First-principles data

an extra Ag atom in fluorosilicate glass (SiOF) with 7% F, charge +1, Fermi level at mid-gap, mean over cells' lowest sites by PBEsol on r2SCAN geometries (remark: not checked against measurements; the glass is a bond-switching model) -> insertion energy relative to bulk Ag 2.11 eV, dissolution energy with respect to a free Ag atom -0.98 eV
W_Sc at the Σ11 (113)[11̄0] symmetric tilt boundary in L1_2-ordered Al₃Sc, substitutional at the most open Sc site, one solute per 1.11 nm² by r2SCAN (remark: not checked against measurements) -> solute binding energy relative to a substitutional site in bulk Al₃Sc, negative if bound 0.31 eV
CHOH on CO/Mo(110) at a precoverage of 7.1 CO/nm², surface cell area 1.12 nm² by RPBE//rev-vdW-DF2 (remark: the same calculation in rev-vdW-DF2 missed its lab check on clean surfaces; an adsorbed state may be short-lived) -> change in adsorption energy relative to the clean surface (positive = weaker binding) 0.41 eV
clean Si(001)-2×1, band of the rock of GeH2 bonded to Ge (mixed with the wag of H bonded to Ge and Si; rock of GeH2 bonded to two Ge; one mode per cell) at the reacting site after the step Ge2H6(g) → Ge2H5* + H* (at the two atoms of one dimer (bare Si and bare Ge)), 2.4 nm² cell by rev-vdW-DF2 (remark: the product may have lower forms) -> harmonic vibrational wavenumber ν̃ 412 cm-1
amorphous Ga-Zn-O with Ga:Zn = 2:1, Ga atom (bonded to 4 O; 3.66 Å from the defect) at an O vacancy holding one H (charge -1; as H on metal; the missing O was bonded to 2 Ga and 1 Zn; nearest metals Ga at 1.8 Å, Ga at 1.9 Å, Ga at 3.1 Å, Ga at 3.1 Å and Zn at 3.3 Å) by LAK on r2SCAN geometries (remark: such values missed their lab check; a learned potential made the glass; metals trap two of the electrons) -> ⁷¹Ga QCC (C_Q) -14.4 MHz
α-GaN, Zn incorporated on the Ga sublattice complexed with Ca incorporated on the Ga sublattice (Zn_Ga–Ca_Ga), charge -1, spin 1/2, about Cs symmetry, nucleus: N with 3 Ga at 1.91 to 1.92 Å and 1 Zn at 2.00 Å, 3.11 Å from the atom with the most spin, mean of 2 alike by r2SCAN on HSE06 geometries -> ¹⁴N nuclear quadrupole coupling constant -0.68 MHz, ∫(ρ↑ − ρ↓) dV over the atom's Voronoi cell 0.034 electrons
clean AlN(101̄0) surface, ordered monolayer of the alcohol C8H18O (R-OH → RO* + H*, R = octyl, H* on a surface anion), molecules packed at 3.24 per nm², 1 to a cell by r2SCAN+rVV10 on rev-vdW-DF2 geometries (remark: this kind of calculation missed its lab check; such changes were mostly too negative) -> ΔΦ (vacuum level shift, no band bending) 0.14 eV
hydroxylated hexagonal La2O3(0001), with 10.0 OH per nm², Al atom (in AlClHO; bonded to O and Cl, and to 2 O of the surface) of the adsorbed product of the step O-AlCl2* + H2O → O-AlCl(OH)* + HCl (earlier: AlCl3 monomer binds at O-H and loses Cl as HCl), coverage 0.83 per nm² by PBEsol ΔSCF on r2SCAN+rVV10 geometries (remark: not checked against measurements; one of several forms of this termination; the surface is metastable, as it has a lower form; the product may have lower forms; a little less sure, as it converged slowly) -> Al 2p3/2 chemical shift referenced to the aluminum atom bonded to 3 Cl in the free AlCl₃ molecule -5.11 eV
cassiterite (SnO₂), Os incorporated on the Sn sublattice (Os_Sn), charge +3, spin 1/2, about D2h symmetry, nucleus: Sn with 6 O at 2.05 to 2.12 Å, 5.87 Å from the atom with the most spin, mean of 4 alike by r2SCAN on HSE06 geometries (remark: the isotropic part lacks core polarization) -> ¹¹⁹Sn isotropic hyperfine parameter -23.5 MHz, anisotropic part (A∥ − a)/2 of the ¹¹⁹Sn hyperfine interaction -1.27 MHz
reaction NiCl2* + SiH3* → NiCl* + SiH3Cl* on Ni/Si-terminated NiSi(010) (axes b < a < c) by harmonic transition-state theory on RPBE//rev-vdW-DF2 -> log10 of the reverse rate coefficient in s⁻¹ per surface site at 300 °C, for unit coverages of the reacting species 7.9
amorphous Ga-Zn-O with Ga:Zn = 1:2, Ga atom (with a share of the trapped electrons; neighbours O at 1.98, 1.98 and 2.12 Å; nearest metal Ga at 3.11 Å; 2.49 Å from the defect) at interstitial H (charge -1; as a hydroxyl; nearest metals Zn at 2.5 Å, Ga at 2.5 Å, Zn at 2.6 Å, Ga at 2.7 Å and Zn at 2.8 Å) by LAK ΔSCF on r2SCAN geometries (remark: not checked against measurements; a learned potential made the glass; it may ionize in a larger cell; metals trap two of the electrons, and in HSE06 such forms are almost never as stable as charge +1; without the cell's charged background, about 0.2 eV higher per unit of positive charge) -> Ga 2p chemical shift in binding energy, referenced to the average of all Ga sites in the defect-free film -1.07 eV
F interstitial in amorphous In-Ga-Zn-O (In:Ga:Zn = 5:1:6), site where it relaxes to a fluoride ion in the -1 charge state, F coordinated to Zn (2.02 Å) and In (2.05 Å), Fermi level at the CBM, relative to ½F₂ by HISS (remark: a learned potential made the glass; not checked against measurements; one site in one model) -> defect formation energy, q = -1 -3.62 eV